- the aqueous cleavage of the Ge-N bond of GeF3-NH2 (a cluster model of the oxidised surface of a nitride of Ge) by OH⁻, 3 further explicit waters, etchant at 1 mol/L, associative path: r²SCAN-D4/SMD//B3LYP-D4 (remark: this method missed its lab check) Gibbs energy of the fourth transition state relative to the separated reactants (Ge-N breaks, 25 °C) -92.1 kJ/mol, Gibbs energy of the product complex relative to the separated reactants (25 °C) -120.4 kJ/mol
- reactant complex of the gas-phase abstraction Si(CH3)3(N(CH3)2) + O → Si(CH2)(CH3)2(N(CH3)2) + OH, triplet state: PBE0-D3(BJ)//ωB97X-D3(BJ) (remark: not checked against measurements) enthalpy at 298 K relative to the separated reactants -40.8 kJ/mol